Al2CuCoIr2Ti2 in P-4m2, no. 115, parallel spin alignment
functional: WC
mean density of states in a window of roughly ±0.4 eV centred on EF: 0.557 states/eV per atom
spin polarization near the Fermi level: 21.96 %
maximum local spin moment: 1.050 μ_B

Pb2Sr2SiGe in Imma, no. 74
functional: PBEsol
mean density of states in a window of roughly ±0.4 eV centred on EF: 0.649 states/eV per atom